First-principles data

Calculations on ordered Hf<sub>0.75</sub>Zr<sub>0.25</sub>O<sub>2</sub> (space group P2<sub>1</sub>) with DFT-PBEsol yield an average nearest-neighbor distance around Hf (CN = 7) of 2.131 Å and an average nearest-neighbor distance around Zr (CN = 7) of 2.148 Å.
Calculations on ordered Hf<sub>0.25</sub>Zr<sub>0.75</sub>O<sub>2</sub> (space group P1) with DFT-PBEsol yield an average nearest-neighbor distance around Hf (CN = 7) of 2.142 Å.
With DFT-PBEsol, we obtain for monoclinic hafnia an average nearest-neighbor distance around Hf (CN = 7) of 2.131 Å.